{"compound": "TiAl3-type NbGa₃", "system": "isolated Sc impurity", "method": "r2SCAN", "solution energy of Sc on the Nb site [eV]": -1.82, "enthalpy of solution of Sc substituting for Nb at the solubility limit [eV]": 0.23, "Sc_Nb defect relaxation volume ΔV_rel [Å³]": 4.4, "binding energy between a vacancy and substitutional scandium on the niobium site [eV]": -0.16}